First-principles data

According to r²SCAN, a neutral B interstitial in Hf3Ge2 (P4/mbm) (30-atom cell) has a DOS within ~0.4 eV of EF of 0.508 states/eV per atom.
At the GGA-PBE level, HfNb3S8 (P-3m1) shows a DOS within ~0.4 eV of EF of 0.460 states/eV per atom.
According to optB88-vdW, Fe incorporated on the Ni sublattice in Al1 Ni1 (P4/mmm) (-1% equibiaxial strain parallel to (001), Fe doping level 25%) has a DOS within ~0.4 eV of EF of 0.464 states/eV per atom, an electron spin polarization in an energy window around EF of 17.35 %, a total spin moment per cell of 1.092 μ_B and a maximum site-projected spin moment of 1.012 μ_B.
At the GGA-PBE level, Fe substituting for Ir in IrO2 (P42/mnm) (1 in 8) shows a DOS within ~0.4 eV of EF of 0.506 states/eV per atom, an electron spin polarization in an energy window around EF of -2.57 %, a total spin moment per cell of 1.139 μ_B and a maximum site-projected spin moment of 1.059 μ_B.
According to LDA, Ca2 Pb3 Sb3 (P-4m2) has a DOS within ~0.4 eV of EF of 0.574 states/eV per atom.
At the GGA-PBEsol level, a neutral O vacancy (site 4 of 8) in Nb1 O8 Ti2 W1 (Pm) (24-site supercell) shows a DOS within ~0.4 eV of EF of 0.373 states/eV per atom.
At the GGA-PBE level, Pt incorporated on the Co sublattice in CaF2-type CoSi2 (substituted fraction x = 1/8) shows a DOS within ~0.4 eV of EF of 0.299 states/eV per atom.
According to GGA-PBE, Au2 Cu1 Sn3 (R-3c) has a DOS within ~0.4 eV of EF of 0.343 states/eV per atom.
At the vdW-DF-C09 level, La substituting for Sr in SrGa2 (P6/mmm) (1 in 8) shows a DOS within ~0.4 eV of EF of 0.436 states/eV per atom.
According to LDA (VWN), Ge1 Si1 Ti2 (Pmmm) has a DOS within ~0.4 eV of EF of 0.641 states/eV per atom.
At the GGA-PBEsol level, In substituting for Mg (next to 10 Mg and 2 Sb) in Mg6CuSb (Amm2) (4.17% In) shows a DOS within ~0.4 eV of EF of 0.352 states/eV per atom.
According to GFN1-xTB (tight binding), As substituting for Ge (site 4 of 5) in Si7C2Ge5 (R3m) (1 in 15) (remark: doubtful: the cells may differ in a second way, such as a distortion that only some of them made, so their differences needn't come from the stated change) has a DOS within ~0.4 eV of EF of 0.130 states/eV per atom.